Crystal & Space group & System & Method & Remark & Result \\
\hline
zinc-blende GaP & F-43m & interstitial H & DD-RSH-CAM & this method missed its lab check & trap level E_t − E_v (+/−) 1.31 eV; trap depth E_c − E_t (+/−) 1.00 eV \\
rutile TiO2 with 1 Al for Ti and 1 Sb for Ti in 16 formula units & - & lowest arrangement found, stress-free, space group Fmm2, the ideal rutile cell's axes a ≤ b & r²SCAN+rVV10 & not checked against measurements; the cell is polar, so this may be a frozen ferroelectric's response; undoped rutile TiO2 comes out much too soft; includes local shifts around the defects & P_ion (formal charges) 1.4 μC/cm2 \\